DFT results

amorphous InGaZnO4 with 6.9 OH per nm², surface Ga atom (bonded to 4 O, and to Cl of the adsorbate; 2.0 Å below the adsorbate-free surface's top heavy atom) beside reacted TaCl5 (split into Cl4Ta (on In and O) and Cl (on Ga)), coverage 0.86 per nm²
functional: r²SCAN ΔSCF on r²SCAN+rVV10 geometries
remark: its lab check passed, but had no case like this; one small patch, and a learned potential made the glass; the surface is metastable, as it has a lower form; its calibration, in a metal, may not carry over; other products may be lower
core-level Ga 2p3/2 binding energy (from the vacuum level of the adsorbate-free surface, calibrated to one measured line): 1121.95 eV

zinc-blende GaAs (F-43m, #216), H-H pair (H_i–H_i), charge 0, Cs but nearly D2d symmetry, local vibrational mode: the 4th highest of 4, mainly a rattling of the whole H2 molecule
functional: r²SCAN
isotope shift of the harmonic wavenumber (D in place of H at both of the defect's H): -177.1 cm-1
harmonic H/D wavenumber ratio (D in place of H at both of the defect's H): 1.401

one copper atom incorporated on the nickel sublattice of NiSi at 0.3 Å below the Ni/Si-terminated (111) face, indices refer to a cell with b < a < c
functional: BEEF-vdW on rescaled rev-vdW-DF2 geometries
remark: the same calculation in rev-vdW-DF2 missed its lab check on pure metals
substitution energy (Cu taken from solid Cu, Ni returned to ferromagnetic solid Ni): 0.83 eV
segregation energy (from the like site 4.0 Å deep, negative if this site is favored): -0.43 eV

cerium-doped HfO2 in the polar Pca2_1 phase, Ce on 6.25% of cation sites, (001)-oriented film at +2% epitaxial strain, biaxial, one Hf30Ce2O64 special quasirandom structure, uniform switching through the t-phase
functional: LDA
remark: not checked against measurements; the tetragonal structure is no minimum here, so the path may pass by others
energy of the reversed state relative to the start, with the dopants left in place: 3.1 meV per formula unit
spontaneous polarization (half the charge switched along c): 48.1 μC/cm²

tris(N,N'-diisopropylformamidinato)indium adsorbed on bare Cu(111), associative (non-dissociative) adsorption at 0.67 nm⁻²
functional: r²SCAN+rVV10
remark: this method missed its lab check
adsorption energy (negative if bound): -1.60 eV

hydroxylated (-111) surface of monoclinic HfO2 with 2.3 terminal and 2.3 bridging OH groups per nm², C atom (in CH3O3S; bonded to 3 H and S) of the adsorbed product of the step OH* + MeSO3H → O3SMe* + H2O, 0.76 nm⁻² coverage
functional: r²SCAN ΔSCF on r²SCAN+rVV10 geometries
remark: not checked against measurements; the product may have lower forms
core-level C 1s binding-energy shift (relative to C bonded to 3 H and S in gaseous MeSO3H): -0.84 eV
initial-state part of the C 1s shift (relative to C bonded to 3 H and S in gaseous MeSO3H): 0.20 eV
final-state (screening) part of the C 1s shift (relative to C bonded to 3 H and S in gaseous MeSO3H): -1.04 eV

the reaction Co(CH2CHCH2)(CO)* → Co(CO)* + CH2CHCH2* on Co(0001)
functional: optB88-vdW//rev-vdW-DF2
remark: the same calculation in rev-vdW-DF2 missed its lab check; DFT didn't follow the whole path
activation barrier from the adsorbed reactant: 0.56 eV

a-In–Ga–Zn–O with cation ratio In:Ga:Zn = 2:1:1, H atom (neighbours Zn at 1.73 Å (which has 4 O); nearest O at 2.36 and 2.38 Å) with the most spin in its sphere at interstitial H (charge 0; as H on metal; nearest metals Zn at 1.7 Å, In at 2.5 Å, Ga at 2.6 Å, In at 2.7 Å and In at 2.7 Å)
functional: LAK on r²SCAN geometries
remark: a learned potential made the glass; this form is never the stable one in HSE06
net s spin on the atom (in its PAW sphere): 0.211 electrons

extra Cd atom in organosilicate glass (SiCOH), CH2 bridge fraction 25%, net charge +2, Fermi energy at midgap, cell average over ground-state sites
functional: DD-PBE0 on r²SCAN geometries
remark: not checked against measurements; the glass is a bond-switching model
solution energy (against a free Cd atom): 2.49 eV

diamond cubic Si (Fd-3m, #227), interstitial Re (Re_i), overall spin moment 0 μB when the defect charge is +1, 1 μB when it is 0
functional: r²SCAN
remark: such barriers missed their lab check, and real ones can be far lower
Marcus capture barrier (electron capture at charge +1): 0.83 eV
classical capture barrier from the configuration-coordinate curves (hole capture at charge 0): 2.27 eV

Si(CH3)(OH)* → SiCH3* + OH* on Mo(110)
functional: r²SCAN+rVV10//rev-vdW-DF2
remark: the same calculation in rev-vdW-DF2 missed its lab check
activation barrier from the adsorbed reactant: 0.25 eV

alpha-Al2O3 (R-3c, #167), N-H pair (N_O–H_i), charge -1, spin 1/2, about C1 symmetry, nucleus: N with 4 Al at 1.82 to 1.89 Å, part of the defect, 3.55 Å from the atom with the most spin
functional: HSE
remark: this charge is never the stable one
isotropic ¹⁴N hyperfine coupling a: -0.12 MHz
axial ¹⁴N hyperfine coupling b (A∥ = a + 2b): 0.09 MHz
quadrupole coupling eQVzz/h of ¹⁴N: -0.60 MHz
field-gradient asymmetry η: 0.49
net spin on the atom (in its Voronoi cell): -0.001 electrons

the aqueous equilibrium [Pb(H2O)6]²⁺ + HO2⁻ ⇌ [Pb(HO2)(H2O)5]⁺ + H2O, ligand, in any protonation state: peroxide
functional: ωB97M-V/SMD//B3LYP-D4 with 12 explicit outer waters
remark: this method missed its lab check; the method's mean absolute error on like measurements is 1.8 log units
log10 of the binding constant at 25 °C: 4.5
standard Gibbs energy of reaction at 25 °C: -26.0 kJ/mol

amorphous SiO2 with 4.1 OH per nm², reaction [CHO2]* + HfCl4 → Cl* + [CHO2]HfCl3 at a full inhibitor layer of HCOOH (bound by HCOOH + OH* → CHO2* + H2O; 4.1 per nm²), 1.45 nm² cell, gas at 10 Pa
functional: transition-state theory on r²SCAN+rVV10
remark: not checked against measurements; from a constrained structure, not a true saddle; one patch of a glass that a learned potential made; the slab has a lower form; with estimated vibrations
Arrhenius activation energy of the reaction from the adsorbed state (250 °C): 1.35 eV
log10 of the prefactor of the reaction from the adsorbed state in s⁻¹ (250 °C): 13.1
log10 of the rate constant of the reaction from the adsorbed state in s⁻¹ (250 °C): 0.1
log10 of the reverse rate constant in s⁻¹ (250 °C): 4.8
log10 of the reaction probability per collision (250 °C): -5.4

substrate-free ZrO2 film 6 cation layers thick, cut parallel to the (001) plane of the monoclinic P21/c crystal, surface oxygen replaced by fluorine (2 F per O), 2 O exchanged per side per 27 Å²
functional: r²SCAN+rVV10
remark: not checked against measurements
change from the bulk in the spacing between cation layers 1 and 2 (counted from the surface, mean of both faces): 0.3 %
change from the bulk in the spacing between cation layers 2 and 3 (counted from the surface, mean of both faces): -0.8 %
change from the bulk in the spacing between cation layers 3 and 4 (counted from the surface, mean of both faces): -0.5 %

gas-phase reaction ZnH(OtBu) → ZnH(OH) + Me2C=CH2
functional: CCSD(T)//PBE0-D3(BJ)
remark: not checked against measurements
activation enthalpy at 298 K (one step): 256.9 kJ/mol

gas-phase dissociation V(NEtMe)4⁺ → V(NEtMe)3⁺ (rearranged) + NEtMe
functional: ωB97M-V//ωB97X-D3(BJ)
remark: not checked against measurements
dissociation energy at 0 K: 2.67 eV

the transition state of the gas-phase reaction Hf(CH3O)3Cp + Si(NH2)4 → Hf(CH3O)3(NH2) + Si(NH2)3(cyclo[CHCHCHCHCH]), singlet path, step 2 of 2; second reactant: a molecular model of an amino group; surface modeled: silicon nitride
functional: ωB97X-D3(BJ)
remark: another of the model's groups binds in the highest saddle, which may lie too low
magnitude of the imaginary frequency: 71 cm-1
Hf-N distance (additional bond between the two reactants): 2.39 Å
Hf-N Mayer bond order (additional bond between the two reactants): 0.38
total Hirshfeld charge on the first reactant's atoms: -0.04 e

amorphous In-Ga-Zn oxide (In:Ga:Zn = 1:1:2), O atom (neighbours Ga at 1.89 Å (which has 4 O), Zn at 1.97 Å (4 O), Zn at 2.01 Å (4 O), Zn at 2.04 Å (4 O); 2.21 Å from the defect) at an O vacancy (charge +2; the missing O was bonded to 2 Ga and 1 Zn; nearest metals Ga at 1.7 Å, Zn at 1.9 Å, Ga at 1.9 Å, Zn at 3.3 Å and In at 3.3 Å)
functional: r²SCAN with a full core hole
remark: such values missed their lab check; a learned potential made the glass; the structure isn't a minimum in HSE06; includes a lasting rearrangement of the glass
shift of the onset of the O K-edge absorption (relative to the same atom without the defect): 0.91 eV
shift of the centroid of the O K-edge absorption (relative to the same atom without the defect): -0.05 eV

HCl on pristine WC(0001) with an outermost W layer, coverage 1.14 per nm², reacted: split into Cl (on W) and H (on W), 1 Cl-H bond opened
functional: rev-vdW-DF2
remark: the same calculation in r2SCAN+rVV10 missed its lab check; other products may be lower
reactive adsorption energy from the gas (negative if exothermic): -3.19 eV

aqueous conversion of [Zn(C2H4NO2)2(H2O)2] (octahedral, singlet, ligand bound by 2 amine N and 2 carboxyl O) to [Zn(C2H4NO2)2] (tetrahedral, singlet, ligand bound by 2 amine N and 2 carboxyl O), balanced by liquid water; ligand, in any protonation state: glycinate
functional: PBE0-D3(BJ)/SMD//B3LYP-D4 with no outer waters
remark: not checked against measurements
standard Gibbs energy change at 25 °C: -11.1 kJ/mol

AlMe2Cl adsorbed on GaN(0001), with OH on three in four of the top Ga atoms and H2O on the rest, associative (non-dissociative) adsorption at 0.95 nm⁻²
functional: RPBE-D3//r²SCAN+rVV10
remark: not checked against measurements; the slab has an unscreened polarization field; counts from the monomer, though the vapour can be largely dimers; the surface is metastable, as it has a lower form
adsorption energy (negative if bound): -1.34 eV

zinc-blende InAs, Se incorporated on the As sublattice (Se_As), defects of charge +1 at 1 × 10²⁰ cm⁻³, no scattering by free electrons or holes
functional: PBEsol (partly with r²SCAN force constants) + T-matrix and Boltzmann transport
remark: the same calculation in r2SCAN missed its lab check on dopants that give free carriers; the defect's scattering is probably a little low; the host's gap nearly or wholly closes in this functional
mean phonon-defect scattering rate (0.5 THz): 0.0088 ns⁻¹
mean phonon-defect scattering rate (1 THz): 0.83 ns⁻¹
mean phonon-defect scattering rate (1.5 THz): 13 ns⁻¹
mean phonon-defect scattering rate (2 THz): 5.2 ns⁻¹

a-In–Ga–Zn–O with cation ratio In:Ga:Zn = 1:3:6, O atom (bonded to 2 Ga and 2 Zn; 3.25 Å from the defect) at an O vacancy holding two H (charge +2; as one H on metal and a hydroxyl; the missing O was bonded to 1 In, 1 Ga and 2 Zn; nearest metals Ga at 1.9 Å, Zn at 2.0 Å, Zn at 2.2 Å, In at 3.1 Å and Ga at 3.5 Å)
functional: r²SCAN
remark: such values missed their lab check; a learned potential made the glass
quadrupole coupling C_Q of ¹⁷O: 2.74 MHz
field-gradient asymmetry η: 0.30

C_ad on free-standing ML 2H-MoTe2
functional: HSE
remark: the defect holds the carrier little better than the perfect sheet does; the same atoms are lower as another defect; one charge is never the lowest in HSE06 (negative U); such values missed their lab check
transition level above valence band (0/-1): 1.80 eV
transition level below conduction band (0/-1): -0.23 eV
transition level relative to the vacuum level (0/-1): -3.42 eV
transition level above valence band (-1/-2): 1.79 eV
transition level below conduction band (-1/-2): -0.22 eV
transition level relative to the vacuum level (-1/-2): -3.43 eV

a-In–Ga–Zn–O with cation ratio In:Ga:Zn = 4:1:1, H atom (of a hydroxyl; nearest O at 1.002 and 1.52 Å; its O has In at 2.16 Å (which has 6 O), Zn at 2.21 Å (5 O), In at 2.40 Å (5 O)) at interstitial H (charge -1; as a hydroxyl; nearest metals In at 2.6 Å, In at 2.6 Å, Zn at 2.7 Å, In at 2.8 Å and In at 2.8 Å)
functional: HSE06 on r²SCAN geometries
remark: such values missed their lab check, which had only other elements; a learned potential made the glass; metals trap two of the electrons, and in HSE06 such forms are almost never as stable as charge +1
quadrupole coupling C_Q of ²H: 0.180 MHz
field-gradient asymmetry η: 0.05

the gas-phase dissociative ionization e⁻ + AlMe(acac) → Al(acac)⁺ + CH3 + 2 e⁻, acac: acetylacetonato
functional: PBE0-D3(BJ)//ωB97X-D3(BJ)
remark: not checked against measurements
thermochemical threshold energy at 0 K: 8.66 eV

CaCu (P21/m), r2SCAN structure, axes b < a < c
functional: HSE06 + Boltzmann transport with a constant mean free path
remark: not checked against measurements
transverse orbital magnetoresistance Δρ/ρ (averaged over three axes, with field times mean free path at 100 T nm): 5.7 %
transverse orbital magnetoresistance Δρ/ρ (averaged over three axes, with field times mean free path at 1000 T nm): 95 %
longitudinal orbital magnetoresistance Δρ/ρ (averaged over three axes, with field times mean free path at 100 T nm): 2.1 %
longitudinal orbital magnetoresistance Δρ/ρ (averaged over three axes, with field times mean free path at 1000 T nm): 23 %

gas-phase reaction CoCp(CO)2 + Si(CH3)(OSiH3)3 → Co(CH3)(CO)2 + Si(OSiH3)3(cyclo[CHCHCHCHCH]), second reactant: a molecular model of a methyl; surface modeled: a low-k organosilicate
functional: ωB97X-D3(BJ)
reaction entropy at 298 K and 1 bar: 43.7 J/(mol K)
zero-point contribution to the reaction enthalpy: -13.6 kJ/mol

Al(111) (clean surface), Cl atom (bonded to Al of the surface) of the adsorbed product of the step MoCl5 → MoCl4* + Cl*, 0.91 nm⁻² coverage
functional: r²SCAN ΔSCF on r²SCAN+rVV10 geometries
remark: not checked against measurements; the product may have lower forms
core-level Cl 2p3/2 binding-energy shift (relative to Cl bonded to H in gaseous HCl, after adding the adsorbate-free surface's work function): -5.34 eV
initial-state part of the Cl 2p3/2 shift (relative to Cl bonded to H in gaseous HCl, after adding the adsorbate-free surface's work function): -1.57 eV
final-state (screening) part of the Cl 2p3/2 shift (relative to Cl bonded to H in gaseous HCl, after adding the adsorbate-free surface's work function): -3.77 eV

aqueous-phase [TiOF(H2O)4]+, S = 0 state in a distorted octahedral environment
functional: ωB97M-V/SMD//B3LYP-D4 with no outer waters
intrinsic atomic orbital charge on Ti: 1.46 e
intrinsic atomic orbital charge on the F ligand: -0.56 e
mean intrinsic atomic orbital charge per water ligand: 0.18 e
intrinsic atomic orbital charge on the oxo ligand: -0.63 e
intrinsic atomic orbital charge on the most positive H: 0.450 e

dissociative (e,2e) reaction of gas-phase WSCl3 leading to neutral WSCl2 and the Cl⁺ ion
functional: B2GP-PLYP-D3(BJ)//ωB97X-D3(BJ)
remark: not checked against measurements; a ground state's spin is unsure
thermochemical threshold energy at 0 K: 16.88 eV